DFT results

compound  symmetry  system  functional  remark  result
zincblende InP  -  point defect V_P[0], supercell size: 32 atoms  DFT (PBEsol)  doubtful  net spin moment of the cell 0.307 μB; largest spin moment on one atom 0.020 μB
W2CuAl5  Cmmm  under +1.6% of biaxial strain in the (110) plane  DFT (PBE)  -  density of states within about 0.4 eV of the Fermi level 0.180 states/eV per atom
GeSb2SeTe3  -  free-standing 2D crystal  DFT (PBE)  doubtful  ionization potential 5.80 eV
orthorhombic W2Mo  Fmmm, #69  (0 0 1) facet, slab thickness = 20.2 Å  EAM (force field)  -  surface energy 2.68 J/m²
orthorhombic NiSb2  Pnnm, #58  (0 1 0) facet, slab thickness = 9.5 Å  r2SCAN meta-GGA  -  computed band gap 0.00 eV
TiNi2Al3  P-3m1  -  DFT (PBE)  -  lattice constant a 2.786 Å; lattice constant c 12.51 Å
tetragonal Al3PAs2  I-4m2, #119  (1 0 0) facet, slab thickness = 9.9 Å  DFT-LDA  -  ionization potential 5.59 eV
NbPO5  P4/nmm  (100) surface, 12.9 Å film  DFT (PBEsol)  -  mean distance to the nearest neighbour 1.606 Å; distance between the film's outermost nuclei 12.47 Å; shortest distance between two atoms 1.464 Å
trigonal PtTe2  P-3m1, #164  (11-20) facet, slab thickness = 10.1 Å  DFT (PBE)  -  surface energy 0.70 J/m²
tetragonal LaIrP  I4_1md, #109  (1 1 0) facet, slab thickness = 7.3 Å  DFT (PBE)  -  density of states within about 0.2 eV of the Fermi level 0.482 states/eV per atom
Fe2Pd3Pt3  Fmm2  -  r2SCAN meta-GGA  -  density of states within about 0.4 eV of the Fermi level 0.730 states/eV per atom; spin polarisation near the Fermi level -27.38 %; largest spin moment on one atom 3.467 μB
TiCuAl4  P4/nmm  (100) surface, 8.0 Å film  DFT (PBE)  -  work function 3.68 eV
monoclinic LaYTa2O8  P2, #3  point defect Ta_i[0], supercell size: 24 atoms  DFT (PBEsol)  -  computed widest gap near the Fermi level 2.341 eV; computed gap between filled and empty levels 0.075 eV
monoclinic ordered NaMgSb0.25P0.75  Cm, #8  -  DFT (PBEsol)  -  energy of formation -0.40 eV per atom
orthorhombic PtRu2GaAl2  Cmmm, #65  (1 0 0) facet, slab thickness = 4.2 Å  DFT-LDA  doubtful  density of states at the Fermi level 0.965 states/eV per atom
hexagonal RuPt  P-6m2, #187  (11-20) facet, slab thickness = 9.6 Å  DFT (PBEsol)  -  surface energy 2.78 J/m²